First-principles data

Within DFT-PBEsol, the (11-20) facet of CdPb3Te4 [#166] (11.2 Å slab) is found to have a computed electronic band gap of 0.63 eV.
Within DFT-PBE, HfMoPb2S4 [#187] is found to have a density of states within about 0.4 eV of the Fermi energy of 0.488 states/eV per atom.
VBC [P-6m2] was studied in PET-OMat-S (machine-learned potential), where its average volume per atom equals 7.7 A^3/atom.
The (001) facet of orthorhombic O3Sb2 [#56] (10.8 Å slab) was studied in DFT-PBEsol, where its avg. NN distance r_NN equals 2.014 Å, its z_max − z_min of the slab's atomic positions equals 10.29 Å and its shortest interatomic distance equals 1.963 Å.
Within DFT (LDA), Cd substituting for Li in LiZrSiP [P4/nmm] (1 in 8) is found to have a substitutional energy of 1.49 eV.
Within PBEsol+D3, a neutral N vacancy (site 1 of 8) in GeSi2N4 [Pm] (28-atom cell) (remark: doubtful) is found to have a net spin magnetic moment per cell of 0.459 μB and a highest spin magnetic moment among all atomic sites of 0.117 μB.
The (110) facet of GeSi3Ti2 [#20] (6.0 Å slab) was studied in DFT-PBE (remark: doubtful: it includes the strain energy of another functional's geometry), where its surface formation energy equals 1.64 J/m2.
A sheet of ScBiSb2Te6 was studied in DFT-r2SCAN (remark: doubtful), where its electron affinity χ equals 4.57 eV.